Computed values

compound & system & method & remark & result \\
\hline
the reaction Ru(C6H6)(chd)* → Ru(C6H6)* + chd* on Ru(0001) precovered with 3.8 NH per nm² & 1.59 nm² cell, chd: 1,3-cyclohexadiene & rev-vdW-DF2 & this method missed its lab check on clean surfaces' barriers; only an estimate, as no saddle converged & forward barrier E$_{a}$,fwd, referenced to the adsorbed reactant 4.14 eV; E$_{TS}$ − E(gas-phase reactant) 3.01 eV \\
SiHCl$_{2}$ adsorbed on Si-terminated CoSi$_{2}$(111) precovered with 9.0 Cl per nm² & in-plane cell area 1.12 nm² & r2SCAN+rVV10//rev-vdW-DF2 & the same calculation in rev-vdW-DF2 missed its lab check on clean surfaces; may include a further rebuilding of the surface & energy of formation from HCl(g), SiH$_{4}$(g) and H$_{2}$(g) -1.30 eV; ΔΔE_ads vs. clean surface (positive = weaker binding) 1.51 eV \\
7-cation-layer free-standing (0001) slab of hexagonal wurtzite GaN (P63mc) & 2×2 cell, 3 pairs of OH⁻ (+ face) and H⁺ (− face), 1 Ga → Al per 35 Å² cell, dopants mid-film in the middle layers & r2SCAN+rVV10 & not checked against measurements; sensitive to the arrangement of H; its sign can depend on which middle layer the dopants took & E$_{vac}$ offset change vs. undoped film (P+ face minus P− face) 0.05 eV \\
the gas-phase abstraction Al(CH3)3 + NH2 → Al(CH2)(CH3)2 + NH3 & - & ωB97X-D3(BJ) & - & Hirshfeld stockholder charge on the first product's aluminum atom 0.56 e; length of the new nitrogen–hydrogen bond in the second reaction product 1.01 angstrom; Mayer bond order of the second product's new nitrogen–hydrogen bond 1.00; q(N) (Hirshfeld, second product) -0.33 e \\